At the optB86b-vdW level, the (110) surface plane of cubic ScHfRhCo intermetallic (space group #216) (11.2 Å thin film) shows an electron work function of 4.2 eV.

According to rMS-RPBEl, tetragonal PdTeI (001) (space group #131) (5.6 Å thin film) has an electron work function of 4.8 eV.

At the PBEsol level, the (100) surface plane of tetragonal BaAuSn3 intermetallic (space group #107) (7.5 Å thin film) shows an electron work function of 3.8 eV.

According to PBEsol, the (110) surface plane of cubic MgAu2Sn intermetallic (space group #225) (9.5 Å thin film) has an electron work function of 4.3 eV.

At the PBEsol level, a (100) film of HfRhPtIn (about 8 Å thick) shows an electron work function of 4.4 eV.

According to PBEsol, the (100) surface of Mo2CoNi (space group I4/mmm) (7.4 Å film) has an electron work function of 4.4 eV.

At the HSE06 level, the (110) surface of Sc5PdNi4 (space group P4/mmm) (4.5 Å film) shows an electron work function of 3.2 eV.

At the HSE06 level, the (100) surface of SrNi2Ga2 (space group I4/mmm) (12.4 Å film) shows an electron work function of 3.6 eV.